1. rutile SnO₂, Bi_Sn center, charge 0, spin 1/2, about D2h symmetry, nucleus: Sn with 6 O at 2.04 to 2.08 Å, 3.78 Å from the atom with the most spin, mean of 4 alike: PBEsol on HSE06 geometries (remark: the isotropic part lacks core polarization) Fermi contact term of the ¹¹⁹Sn hyperfine interaction -285 MHz, ¹¹⁹Sn dipolar hyperfine coupling T (A∥ = a_iso + 2T) -2.83 MHz